When the etch step (*N)2(*NH)Si(CH3) + HF(g) + H2O(g) → (*N)2SiF(CH3)···*NH2 + H2O(g) (HF adding across the Si-N back bond (to *NH), with H2O as the proton's relay) on β-Si3N4(0001) with NH2 and NH coverages of 6.0 and 6.0 nm⁻² (in-plane cell area of 1.50 nm²) is calculated with RPBE//r2SCAN+rVV10 (remark: r2SCAN+rVV10 missed its lab check on barriers), the barrier height relative to the separated reactants is 0.99 eV and the E_a,rev (from an intermediate) is 0.30 eV. When the reaction Ta-N + NH3 → Ta-NH2 + H-N of one molecule with one Ta-N bond in vitreous Ta3N5 (minimum encountered when sampling such bonds) is calculated with r2SCAN+rVV10 (remark: barely checked against measurements; a learned potential made the glass; probably about 0.2 eV too low, to judge by coupled cluster on molecules; the search is unsure in glasses with a metal; the molecule may have easier ways to react; the attacked bond doesn't fully break), the reaction barrier measured from the free molecule and the empty glass is 0.38 eV. We ran PBE0-D3(BJ) on r2SCAN+rVV10 geometries on the reaction Sn-O + CH3OH → Sn-OCH3 + H-O of one molecule with one Sn-O bond in vitreous SnO2 (for cleavage of one 1.92 Å bond selected for a low transition-state energy, where the attacked Sn has 6 O neighbors and the departing O has 2 Sn neighbors, with an Sn–O–Sn angle of 140°) (remark: barely checked against measurements; a learned potential made the glass; other bonds change too; probably about 0.2 eV too low, to judge by coupled cluster on molecules; the search is unsure in glasses with a metal; the attacked bond doesn't fully break) and found that its reaction barrier measured from the free molecule and the empty glass is 1.22 eV. We ran rev-vdW-DF2//r2SCAN+rVV10 on the etch step F(g) → F (on its neighbour Si), with none of the surface's bonds parted (the first reaction of F• near the Si-Si dimer bond of (*Si)2(*SiI)SiI) on dimer-reconstructed Si(100)-(2×1) surface with each dimer atom capped by one I (cell area 1.18 nm²) (remark: r2SCAN+rVV10 missed its lab check on barriers; a barrierless path may exist; a higher saddle may lie on the way; another bond may react more easily; includes the strain of a crowded layer; its electronic state is in doubt; semilocal DFT tends to lower or remove radicals' barriers; the etchant has already bound at the start; the path was followed in a higher electronic state; the saddle covers only a later part of the step; the saddle may be that of another motion) and found that its TS energy relative to separated reactants is -2.94 eV. When the reaction Si-C + CH3OH → Si-OCH3 + H-C of one molecule with one Si-C bond in H-free amorphous silicon oxycarbide with 9 at.% C (Si42C10O64 model) (Si–C site (1.97 Å, chosen for a low product energy): attacked Si bonded to 3 O, 1 C, leaving C to 4 Si, angles 100°, 110°, 111° relative to the bond) is calculated with r2SCAN on r2SCAN+rVV10 geometries (remark: barely checked against measurements; the glass is a bond-switching model; other bonds change too; probably about 0.2 eV too low, to judge by coupled cluster on molecules; the highest of 3 saddles; the H passes by way of another atom; a higher saddle may lie on the way), the reaction barrier measured from the free molecule and the empty glass is 1.33 eV and the barrier height from the molecule's lowest-energy configuration adjacent to the bond is 1.64 eV. We ran HSE06-D3(BJ)//r2SCAN+rVV10 on the etch step (*N)(*O)2Si(NH2) + HCl(g) → (*O)2SiCl(NH2) + *NH (HCl breaking the Si-N back bond) on amorphous Si2N2O with surface concentrations [NH2] = 1.7 nm⁻², [OH] = 3.4 nm⁻² and [NH] = 3.4 nm⁻² (fourfold-coordinated Si, initially 1.63/1.64 Å from its O neighbors and 1.71/1.72 Å from its N neighbors, 1.72 Å bond dissociates, 1.18 nm² simulation cell) (remark: r2SCAN+rVV10 missed its lab check on barriers; its edge-sharing tetrahedra may be unusually reactive; one patch of a glass that a learned potential made; one site of one small amorphous model; the surface is metastable, as it has a lower form) and found that its barrier height relative to the separated reactants is 0.64 eV and its E_a,rev (from an intermediate) is 0.85 eV. When the reaction Si-C + H2S → Si-SH + H-C of one molecule with one Si-C bond in hydrogenated amorphous silicon carbide (SiC:H) with 42% H (modelled as Si40C44H60) (at one 1.88 Å bond picked as typical, with the attacked Si bonded to 4 C, and the leaving C to 2 H and 2 Si at angles of 107°, 108° and 111° to the bond) is calculated with r2SCAN+rVV10 (remark: barely checked against measurements; the glass is a bond-switching model; probably about 0.2 eV too low, to judge by coupled cluster on molecules), the reaction barrier measured from the free molecule and the empty glass is 2.72 eV and the barrier height from the molecule's lowest-energy configuration adjacent to the bond is 2.95 eV. When the reaction Si-OH + H2S → Si-SH + H2O of one molecule with one Si-OH bond in amorphous SiO2 with one OH group to six Si (modelled as Si36O75H6) (lowest found in a search over such bonds) is calculated with r2SCAN+rVV10 (remark: barely checked against measurements; the glass is a bond-switching model; probably about 0.2 eV too low, to judge by coupled cluster on molecules), the reaction barrier measured from the free molecule and the empty glass is 1.23 eV. We ran r2SCAN+rVV10 on the etch step (*Ge)(*GeH)2GeI + I(g) → (*GeH)2GeI2 + *Ge• (I• breaking the Ge-Ge back bond) on Ge(110) with a full layer of H, one on each top Ge atom (cell area 1.36 nm²) (remark: this method missed its lab check on barriers; semilocal DFT tends to lower or remove radicals' barriers; without the halogen atom's spin-orbit coupling) and found that its TS energy relative to separated reactants is -0.15 eV. When the reaction Zn-O + H2O → Zn-OH + H-O of one molecule with one Zn-O bond in vitreous ZnSnO3 (site: one bond selected for low TS energy, length: 2.01 Å, attacked Zn neighbours: 4 O, leaving O neighbours: 2 Sn + 1 Zn, angles to the bond at O: 98°, 132°) is calculated with r2SCAN on r2SCAN+rVV10 geometries (remark: barely checked against measurements; a learned potential made the glass; other bonds change too; probably about 0.2 eV too low, to judge by coupled cluster on molecules; the search is unsure in glasses with a metal; includes a lasting rearrangement of the glass), the reaction barrier measured from the free molecule and the empty glass is 0.20 eV. When the reaction Si-N + HBr → Si-Br + H-N of one molecule with one Si-N bond in vitreous Si4O5N2 (one scissile bond (1.75 Å) chosen for a low-lying product state, attacked Si centre bound to 2 O and 2 N, leaving-group N bound to 3 Si at 88° and 137° to the scissile bond) is calculated with PBE0-D3(BJ) on r2SCAN+rVV10 geometries (remark: barely checked against measurements; a learned potential made the glass; probably about 0.2 eV too low, to judge by coupled cluster on molecules), the reaction barrier measured from the free molecule and the empty glass is 0.55 eV and the barrier height from the molecule's lowest-energy configuration adjacent to the bond is 0.86 eV. We ran rev-vdW-DF2 on r2SCAN+rVV10 geometries on the reaction Al-O + H2 → Al-H + H-O of one molecule with one Al-O bond in vitreous Al2SiO5 (one bond chosen as representative, 1.76 Å long, coordination 4 O at the attacked Al and 3 Al at the leaving O, angles to the bond at that O 114° and 128°) (remark: barely checked against measurements; a learned potential made the glass; probably about 0.2 eV too low, to judge by coupled cluster on molecules; the search is unsure in glasses with a metal; the attacked bond doesn't fully break; a higher saddle may lie on the way) and found that its reaction barrier measured from the free molecule and the empty glass is 2.50 eV and its barrier height from the molecule's lowest-energy configuration adjacent to the bond is 2.46 eV. When the reaction Si-N + CH3OH → Si-OCH3 + H-N of one molecule with one Si-N bond in a-SiOCN (11 at.% H, Si40O40N18C10H14 supercell) (one site selected as typical, initial bond length 1.74 Å, attacked Si linked to 2 O and 2 N, leaving-group N to 3 Si at 107° and 124° to the bond being broken) is calculated with rev-vdW-DF2 on r2SCAN+rVV10 geometries (remark: barely checked against measurements; the glass is a bond-switching model; probably about 0.2 eV too low, to judge by coupled cluster on molecules), the reaction barrier measured from the free molecule and the empty glass is 1.85 eV and the barrier height from the molecule's lowest-energy configuration adjacent to the bond is 2.56 eV. We ran PBE0-D3(BJ) on r2SCAN+rVV10 geometries on the reaction Ge-Se + HF → Ge-F + H-Se of one molecule with one Ge-Se bond in vitreous GeSe (minimum encountered when sampling such bonds) (remark: barely checked against measurements; a learned potential made the glass; probably about 0.2 eV too low, to judge by coupled cluster on molecules; the attacked bond doesn't fully break) and found that its reaction barrier measured from the free molecule and the empty glass is 0.42 eV. When the reaction Al-O + NH3 → Al-NH2 + H-O of one molecule with one Al-O bond in vitreous LaAlO3 (minimum encountered when sampling such bonds) is calculated with r2SCAN+rVV10 (remark: barely checked against measurements; a learned potential made the glass; probably about 0.2 eV too low, to judge by coupled cluster on molecules; the search is unsure in glasses with a metal), the reaction barrier measured from the free molecule and the empty glass is -0.03 eV. When the reaction Ti-O + H2 → Ti-H + H-O of one molecule with one Ti-O bond in vitreous SrTiO3 (at one 1.8 Å bond picked as typical, with the attacked Ti bonded to 4 O, and the leaving O to 1 Ti and 4 Sr at angles of 83°, 86°, 106° and 120° to the bond) is calculated with r2SCAN+rVV10 (remark: barely checked against measurements; a learned potential made the glass; other bonds change too; probably about 0.2 eV too low, to judge by coupled cluster on molecules; the search is unsure in glasses with a metal; reducing the cations instead may be far more favourable; the attacked bond doesn't fully break), the reaction barrier measured from the free molecule and the empty glass is 1.75 eV and the barrier height from the molecule's lowest-energy configuration adjacent to the bond is 1.90 eV. We ran rev-vdW-DF2 on r2SCAN+rVV10 geometries on the reaction As-Se + HF → As-F + H-Se of one molecule with one As-Se bond in vitreous As2Se3 (site selected as typical, As–Se distance 2.4 Å, first shell of 3 Se for the attacked As and 2 As for the leaving Se, As–Se–As = 100°) (remark: barely checked against measurements; a learned potential made the glass; probably about 0.2 eV too low, to judge by coupled cluster on molecules; the highest of 2 saddles) and found that its reaction barrier measured from the free molecule and the empty glass is 0.95 eV and its barrier height from the molecule's lowest-energy configuration adjacent to the bond is 1.28 eV. We ran PBE0-D3(BJ) on r2SCAN+rVV10 geometries on the reaction Hf-O + H2 → Hf-H + H-O of one molecule with one Hf-O bond in vitreous Hf2Si2O5N2 (avg. over 3 typical bond sites) (remark: barely checked against measurements; a learned potential made the glass; probably about 0.2 eV too low, to judge by coupled cluster on molecules; the search is unsure in glasses with a metal; at some sites the attacked bond doesn't fully break) and found that its reaction barrier measured from the free molecule and the empty glass is 1.94 eV. When the reaction S-S + HBr → S-Br + H-S of one molecule with one S-S bond in vitreous GeS2 (at one 2.06 Å bond picked as typical, with the attacked S bonded to 2 S, and the leaving S to 1 S and 1 Ge at an angle of 96° to the bond) is calculated with PBE0-D3(BJ) on r2SCAN+rVV10 geometries (remark: barely checked against measurements; a learned potential made the glass; probably about 0.2 eV too low, to judge by coupled cluster on molecules), the reaction barrier measured from the free molecule and the empty glass is 1.59 eV and the barrier height from the molecule's lowest-energy configuration adjacent to the bond is 1.79 eV. We ran PBE0-D3(BJ) on r2SCAN+rVV10 geometries on the reaction Ge-O + NH3 → Ge-NH2 + H-O of one molecule with one Ge-O bond in vitreous GeO2 (avg. over 3 typical bond sites) (remark: barely checked against measurements; a learned potential made the glass; probably about 0.2 eV too low, to judge by coupled cluster on molecules; at some sites the attacked bond doesn't fully break; a higher saddle may lie on the way; at some sites it includes a lasting rearrangement of the glass; at some sites a higher saddle may lie on the way) and found that its reaction barrier measured from the free molecule and the empty glass is 1.04 eV. We ran r2SCAN on r2SCAN+rVV10 geometries on the reaction Si-O + HCl → Si-Cl + H-O of one molecule with one Si-O bond in densified a-SiO2 (site selected for a low-lying product state, Si–O distance 1.65 Å, first shell of 4 O for the attacked Si and 2 Si for the leaving O, Si–O–Si = 123°) (remark: barely checked against measurements; the glass is a bond-switching model; probably about 0.2 eV too low, to judge by coupled cluster on molecules) and found that its reaction barrier measured from the free molecule and the empty glass is 1.44 eV and its barrier height from the molecule's lowest-energy configuration adjacent to the bond is 0.60 eV. When the reaction Ti-O + H2S → Ti-SH + H-O of one molecule with one Ti-O bond in vitreous TiO2 (avg. over 2 typical bond sites) is calculated with rev-vdW-DF2 on r2SCAN+rVV10 geometries (remark: barely checked against measurements; a learned potential made the glass; probably about 0.2 eV too low, to judge by coupled cluster on molecules; the search is unsure in glasses with a metal; many such bonds gave no path; the molecule may have easier ways to react; at some sites the attacked bond doesn't fully break; at some sites it includes a lasting rearrangement of the glass), the reaction barrier measured from the free molecule and the empty glass is 3.55 eV. When the reaction Zn-O + H2 → Zn-H + H-O of one molecule with one Zn-O bond in amorphous InGaZnO4 (mean over 3 typical bonds) is calculated with r2SCAN+rVV10 (remark: barely checked against measurements; a learned potential made the glass; probably about 0.2 eV too low, to judge by coupled cluster on molecules; the search is unsure in glasses with a metal; reducing the cations instead may be far more favourable), the reaction barrier measured from the free molecule and the empty glass is 1.53 eV. When the reaction Si-O + CH3OH → Si-OCH3 + H-O of one molecule with one Si-O bond in vitreous HfSiO4 (attack on the Si of one SiO4 unit, at a 1.59 Å bond selected for a low-lying product, leaving O shared by 1 Si and 1 Hf at an angle of 103°) is calculated with r2SCAN+rVV10 (remark: barely checked against measurements; a learned potential made the glass; probably about 0.2 eV too low, to judge by coupled cluster on molecules; the search is unsure in glasses with a metal; leaves out any barrier to the bond's final parting), the reaction barrier measured from the free molecule and the empty glass is 0.69 eV.